Simulation summary

At the r2SCAN level, AlTaTi (Pnma) shows a principal EFG component Vzz at the Ti site of -2.48 ×10²¹ V/m², a quadrupole asymmetry parameter for titanium of 0.18, a magnitude of e²qQ/h at the Ti site of 14.8 MHz, a highest nuclear quadrupole resonance frequency of titanium of 3.16 MHz, a principal EFG component Vzz at the Ta site of 6.68 ×10²¹ V/m² and a quadrupole asymmetry parameter for tantalum of 0.41.